Simulation summary

ZrN (Fm-3m), free-standing [111] nanowire (d = 0.62 nm), 20-atom Zr10N10 repeat unit, axial transport at 300 K by DFT-r2SCAN (remark: not checked against measurements; magnetic here, unlike the bulk, perhaps spuriously; another spin state competes; gapped, so only thermal carriers conduct and the value is very unsure) => ballistic conductance 0.0739 G₀, ballistic conductance per cross-sectional area 0.0189 ×10¹⁵ S/m², ratio to the bulk's ballistic conductance per area 0.0163, ratio to the bulk's conductivity (at the same constant relaxation time) 0.0032
hydroxylated monoclinic HfO2(-111) surface (2.3 terminal OH/nm², 2.3 bridging OH/nm²), Cl atom (bonded to Nb, and to Hf of the surface; Cl-Nb 2.51 Å, Cl-surface Hf 2.61 Å) of intact adsorbed NbCl5, surface concentration Γ = 0.76 nm⁻² by r²SCAN+rVV10 (remark: a bond of the surface opens) => height above the adsorbate-free surface's top heavy atom 1.0 Å
bare (110) surface of rutile TiO2, recoil ejection of O from the surface, topmost O, bonded to 2 Ti atoms of the slab, initial velocity along the outward normal, 1.15 nm² supercell, T = 0 K by HSE06 on r²SCAN geometries (remark: not checked against measurements) => frozen-atom removal energy (to take neutral O far away with every atom frozen) 8.02 eV
reaction Co(iPr-amd)2* → Co(CH3CH(CH2)NC(CH3)NCH(CH3)CH3)(iPr-amd)* + H* on Co/Si-terminated CoSi(100) precovered with 0.6 iPr-amd per nm², 1.56 nm² cell, iPr-amd: N,N'-diisopropylacetamidinate by rev-vdW-DF2 (remark: this method missed its lab check on clean surfaces' barriers; an adsorbed state may be short-lived; the barrier may be far too high, as the path may not begin at the reactant's lowest pose) => activation barrier from the adsorbed reactant 1.42 eV
gas-phase ligand exchange between WO2Cl2 and SiF4 to form WO2ClF and SiClF3 by transition-state theory with Eckart tunneling on PW6B95-D3(BJ)//ωB97X-D3(BJ) (remark: not checked against measurements) => log10 of the rate constant in cm³ molecule⁻¹ s⁻¹ (100 °C, high-pressure limit) -28.9, log10 of the rate constant in cm³ molecule⁻¹ s⁻¹ (200 °C, high-pressure limit) -25.9, log10 of the rate constant in cm³ molecule⁻¹ s⁻¹ (300 °C, high-pressure limit) -23.9, log10 of the rate constant in cm³ molecule⁻¹ s⁻¹ (400 °C, high-pressure limit) -22.5
bare InP(110) following bromine adsorption, 5.4 × 10¹⁴ cm⁻² Br added, reaction 1/2 Br2(g) → Br(surface), 1.47 nm² surface cell by (RPA+rSE)@PBEsol//r²SCAN+rVV10 (remark: r2SCAN+rVV10 missed its lab check on metals; a rebuilt layer, which a real surface needn't reach) => mean reaction energy (from zero up to this coverage) -1.69 eV
bixbyite In2O3 (Ia-3), Mo_In, In site of C2 symmetry, charge state +2, 1 unpaired electrons by DFT-r2SCAN => displacement of Mo from the lattice site 0.05 Å
the (31-44) twin boundary in hcp Ti by DFT-r2SCAN (remark: not checked against measurements) => work of cleaving the perfect crystal on the boundary's planes 4.16 J/m²
a shorted capacitor of polar (Pca21) Hf0.5Zr0.5O2 (001) between Ta(110) electrodes, 8 cation planes thick, ordered alloy, bcc Ta strained to fit the film, abrupt single-domain model, polarization counted from cubic fluorite, polarized from bottom to top, with one O moved from the film's outermost layer into the electrode at the bottom interface, one per 79 Å², neutral cell by PBEsol with a finer k-mesh on r²SCAN+rVV10 geometries (remark: the same calculation in r2SCAN+rVV10 missed its lab check) => energy to move that O into the electrode 0.83 eV
V2AlC (P63/mmc), N at a vacancy trap on the V sublattice, N adjacent to 3 Al and 2 V by DFT-r2SCAN => vibrational energy ħω of N in the fixed host (lowest of three modes) 60 meV, vibrational energy ħω of N in the fixed host (middle of three modes) 75 meV, vibrational energy ħω of N in the fixed host (highest of three modes) 79 meV
clean (010) surface of β-Ga2O3, surface Ga atom (bonded to 3 O, and to O of the adsorbate; level with the adsorbate-free surface's top heavy atom) beside reacted AlMe2(OiPr) (split into C4H10AlO (on Ga and O) and CH3 (on Ga)), surface concentration Γ = 0.73 nm⁻² by r²SCAN on r²SCAN+rVV10 geometries (remark: the surface is metastable, as it has a lower form; other products may be lower) => Bader charge of Ga (ground state) 1.89 e, Bader charge of Ga (with the core hole, counting its charge) 2.26 e
SiH3N(CH3)2 adsorbed on Si-terminated MnP-type RhSi(011) (axes b < a < c) precovered with 12.6 Si per nm², surface cell area 1.58 nm² by optB88-vdW//rev-vdW-DF2 (remark: the same calculation in rev-vdW-DF2 missed its lab check on clean surfaces; the search may have missed a lower arrangement of the layer) => adsorption energy (negative if bound) -0.87 eV
F-43m phase of AlP with Be-for-Al substitution at 6.25% of the Al positions (doping level 1.5×10²¹ cm⁻³), periodically repeated neutral dopants, lattice constants fixed at the undoped r2SCAN values by DFT-r2SCAN (remark: the same calculation in HSE06 missed its lab check) => change from spin-orbit coupling in the optical effective mass (undoped host with as many holes in rigid bands) 3 %
O–H protonic defect at the 180° DW on (110) in tetragonal PbTiO3, SrTiO3-clamped a and b axes, net charge +1 on the defect, crystal coordinates (0.5, 0.5, 0) in the non-polar parent cell, defect density on the wall 1 per 91 Å² by PBEsol on r²SCAN+rVV10 geometries (remark: not checked against measurements; uncorrected for its images' field, which can attract the wall) => binding energy to the wall (positive if they attract) 0.158 eV, size of its energy difference between the two domains 0.001 eV
clean Ir(111) surface, N atom (bonded to 2 C and Hf) of intact adsorbed HfCp(NMe2)3, surface concentration Γ = 0.98 nm⁻² by PBEsol ΔSCF on r²SCAN+rVV10 geometries (remark: not checked against measurements; partly dissociated, with a bond stretched by over 18%; the hole is probably overscreened in this small cell; a charge-transfer final state, so the main line may lie higher) => core-level N 1s binding-energy shift (relative to N bonded to 2 C and Hf in gaseous HfCp(NMe2)3, a mean over 3 such atoms, after adding the adsorbate-free surface's work function) 0.36 eV
hexagonal SiC (4H, P6₃mc) with 1.3×10²¹ Pb atoms/cm³ occupying 2.78% of the Si positions, periodically repeated neutral dopants, h site coordinated by 4 C, r2SCAN lattice constants of the pristine host, site symmetry 3m, no SOC by DFT-r2SCAN (remark: not checked against measurements; another form is close in energy, and other methods may prefer it) => shift of the valence band edge on doping (aligned at the host's cores) 0.086 eV, spectral weight kept by the valence band edge 78 %, share of the valence band edge on Pb 6.2 %, shift of the conduction band edge on doping (aligned at the host's cores) 0.046 eV, spectral weight kept by the conduction band edge 97 %, share of the conduction band edge on Pb 1.7 %
an Al vacancy near the interface of Si3N4 on the polar faces of Al0.25Ga0.75N, 1.4 Å into the Al0.25Ga0.75N from interface 2, the N face, (000-1), of Al0.25Ga0.75N against Si3N4, at a site bonded to 4 N by DFT-HSE06 (remark: one site in one model; a broken-symmetry spin state) => net spin moment (charge state 0) 1 μB, shortest distance across the vacancy, N-N (charge state 0) 1.26 Å, largest Hirshfeld spin of one atom, on N (charge state 0) 0.88 μB
4H-SiC, As_Si-N_i associate, 4H polytype, charge +1, C1 symmetry, local vibrational mode: the 2nd highest of 4 by DFT-r2SCAN => isotope shift of the harmonic wavenumber (¹⁵N in place of ¹⁴N at the defect's N) -25.2 cm-1
amorphous InGaZnO4 with 6.9 OH per nm², band of the O-H stretch of OH bonded to Ga (one mode per cell) at the reacting site before the step O-H* + MoO2Cl2 → O-MoO2Cl* + HCl, 1.2 nm² cell by r²SCAN+rVV10 (remark: one small patch, and a learned potential made the glass) => mean length of the stretching bonds 0.961 Å, Cartesian force constant between the bond's two atoms (along the bond) 50.2 eV/Å²
InAl7N8 (Cm), Ba_In, ordered alloy by DFT-HSE06 => distance from the Ba atom to its nearest neighbour, N (charge +3) 2.42 Å, displacement of the Ba atom from the lattice site (charge +3) 0.79 Å, distance from the Ba atom to its nearest neighbour, N (charge +1) 2.34 Å, displacement of the Ba atom from the lattice site (charge +1) 0.21 Å, distance from the Ba atom to its nearest neighbour, N (charge 0) 2.33 Å, displacement of the Ba atom from the lattice site (charge 0) 0.23 Å
fourth transition state in the aqueous cleavage of the Si-Si bond of SiF3-SiF3 (a cluster model of silicon) by OH⁻, 3 further explicit waters, etchant at 1 mol/L, associative path; at this point: Si-O forms and 2 H transfers by B3LYP-D4/C-PCM => Si-Si distance (bond to the leaving group) 5.942 Å, magnitude of the imaginary frequency 618 cm-1
gaseous SnH3(iPr), name: trihydrido(isopropyl)tin by binary-encounter-Bethe (BEB) theory on G0W0 levels//ωB97X-D3(BJ) (remark: this method missed its lab check) => peak total electron-impact ionization cross section 14.4 Å²
(101) face of alpha-cristobalite SiO2 carrying 4.9 hydroxyls per square nanometre as single silanols, Mn atom (in C7H9Mn; bonded to 5 C, and to 2 O of the surface) of the adsorbed product of the step O-H* + Mn(EtCp)2 → O-Mn(EtCp)* + EtCpH, surface concentration Γ = 0.61 nm⁻² by r²SCAN ΔSCF on r²SCAN+rVV10 geometries (remark: its lab check passed, but had no case like this; its calibration, in a metal, may not carry over; the product may have lower forms; less sure, as electrons probably drifted into a level that the hole pulls down; about the mean of a spin-split line; less sure for a transition metal in a compound) => core-level Mn 2p3/2 binding energy (from the vacuum level of the adsorbate-free surface, calibrated to one measured line) 646.08 eV
wurtzite GaN (P63mc), Al on Ga's site next to Ca on Ga's site, charge 0, spin 1/2, about C1 symmetry, nucleus: Ga with 4 N at 1.93 to 1.95 Å, 3.38 Å from the atom with the most spin by DD-PBE0 on HSE06 geometries => quadrupole coupling eQVzz/h of ⁶⁹Ga -3.80 MHz, net spin on the atom (in its Voronoi cell) -0.002 electrons
HfZrO4 (Pc), F on O's site next to interstitial H, on the O site with 1 Hf + 2 Zr neighbours at a mean 2.11 Å, net spin 0 μB at charge 0 and 1 μB at charge -1 by DFT-r2SCAN (remark: one charge is never the lowest (negative U); the host also self-traps holes; such values missed their lab check) => emission width at 0 K (hole capture at charge -1) 0.46 eV
cubic BN, C_N-Mg_B associate, charge +1, spin 1/2, about C1 symmetry, nucleus: C with 3 B at 1.52 to 1.61 Å, 1 N at 1.56 Å and 1 Mg at 1.92 Å, part of the defect, 3.23 Å from the atom with the most spin by DD-PBE0 on HSE06 geometries (remark: probably depends on the cell's size) => isotropic ¹³C hyperfine coupling a -0.46 MHz, axial ¹³C hyperfine coupling b (A∥ = a + 2b) 2.55 MHz, net spin on the atom (in its Voronoi cell) 0.018 electrons
amorphous silicon oxycarbide with 9% C and no H (modelled as Si42C10O64), reaction Si-C + HBr → Si-Br + H-C of one molecule with one Si-C bond, lowest found in a search over such bonds by PBE0-D3(BJ) on r²SCAN+rVV10 geometries (remark: barely checked against measurements; the glass is a bond-switching model; probably about 0.2 eV too low, to judge by coupled cluster on molecules; the molecule may have easier ways to react) => transition-state energy (relative to the free gas and the empty glass) 1.12 eV
Co(C2H3O2)(OH)(H2O)4⁺ (aq), octahedral, singlet, ligand bound by 1 carboxyl O; ligand, in any protonation state: acetate by ωB97M-V/SMD//B3LYP-D4 with no outer waters => HOMO energy -10.484 eV, LUMO energy (may be a diffuse state) -0.290 eV, continuum solvation energy -330.8 kJ/mol, dipole moment (about the center of mass) 8.55 D
bond cleavage in HCOOH* yielding HCOO* and H* on the (10-15) facet of Ru after preadsorption of 1.8 C5H4Et per nm², surface cell area 1.69 nm² by harmonic transition-state theory on RPBE//rev-vdW-DF2 => log10 of the backward rate constant in s⁻¹ (300 °C, per site at unit coverages) 0.7
gas-phase abstraction by atomic O from Co(tmeda)Cl2, giving Co(CH3N(CH2)CH2CH2N(CH3)CH3)Cl2 and OH, tmeda: tetramethylethylenediamine by transition-state theory with Eckart tunneling on PW6B95-D3(BJ)//ωB97X-D3(BJ) (remark: not checked against measurements; a far lower saddle may exist; overstated, as the saddle lies below the reactants; the pair may be trapped as a complex) => log10 of the rate constant in cm³ molecule⁻¹ s⁻¹ (100 °C, quartet path, high-pressure limit) -9.2, log10 of the rate constant in cm³ molecule⁻¹ s⁻¹ (200 °C, quartet path, high-pressure limit) -9.2, log10 of the rate constant in cm³ molecule⁻¹ s⁻¹ (300 °C, quartet path, high-pressure limit) -9.2, log10 of the rate constant in cm³ molecule⁻¹ s⁻¹ (400 °C, quartet path, high-pressure limit) -9.2
cubic Y2O3 (Ia-3), Zn_Y, charge +2, spin 3/2, on the Y site with 6 O at a mean 2.28 Å, about C3 symmetry, nucleus: Y with 6 O at 2.21 to 2.36 Å, 2.31 Å from the atom with the most spin, mean of 3 alike by r²SCAN on HSE06 geometries (remark: a lower, rearranged state exists; the ground state is unsure; the isotropic part lacks core polarization) => isotropic ⁸⁹Y hyperfine coupling a 2.32 MHz, axial ⁸⁹Y hyperfine coupling b (A∥ = a + 2b) -0.07 MHz
surface reaction CHC(O)CHC(O)O* + O* ⟶ CC(O)CHC(O)O* + OH* on the Rh(100) slab by rev-vdW-DF2 => C-H distance in the transition state (breaking bond) 1.36 Å, H-O distance in the transition state (forming bond) 1.30 Å, magnitude of the transition state's imaginary frequency (rigid slab) 1608 cm-1, net Bader charge on the adsorbate in the transition state -1.81 e, zero-point correction to the forward barrier -0.11 eV